crystal	case	theory	remark	result
amorphous Al$_{2}$O$_{3}$ surface with OH at an areal density of 7.2 nm⁻²	surface O atom (bonded to H and Al; accepting an H bond from O; 0.5 Å below the surface's top heavy atom)	HSE06 ΔSCF on r²SCAN+rVV10 geometries	one small patch, and a learned potential made the glass; the surface is metastable, as it has a lower form	core-level O 1s binding energy (from the vacuum level, calibrated to one measured line) 537.15 eV; core-level O 1s binding-energy shift (relative to the substrate's own line) 1.16 eV
the 180° domain wall on (100) in polar orthorhombic (Pca21) Hf0.5Zr0.5O2	with the tetragonal pattern kept and the polar layers shifted by half a cell, cations ordered in planes that alternate along c	DFT (r2SCAN)	not checked against measurements	wall energy 374.8 mJ/m²; barrier for the whole wall to move one step (with oxygen staying in its cation tetrahedron) 4.2 mJ/m²; change in polarization across the wall (with oxygen staying in its cation tetrahedron) 103.7 μC/cm²
Nb grown pseudomorphically on monolayer WS$_{2}$	-	r²SCAN+rVV10	-	lower principal misfit strain (positive if stretched) (against its own bcc (110)) -3.8 %; higher principal misfit strain (positive if stretched) (against its own bcc (110)) 17.9 %; biaxial misfit strain (positive if stretched) (against fcc (111) at the same volume per atom) 8.0 %
amorphous Si3N4 with 4.3 NH2 and 4.3 NH per nm²	tricarbonyl(2,3-dimethylbutadiene)ruthenium adsorbed on a full inhibitor layer of acetylacetone (enol) (bound by Hacac + NH2* → C5H7O2* + NH3; 3.4 per nm²), less one molecule per cell,, 1.16 nm² cell, gas at 10 Pa	transition-state theory on optB88-vdW//r²SCAN+rVV10	not checked against measurements; one patch of a glass that a learned potential made; the slab has a lower form; with estimated vibrations	log10 of the equilibrium fractional coverage by the intact molecule, ignoring reactions (250 °C) -5.0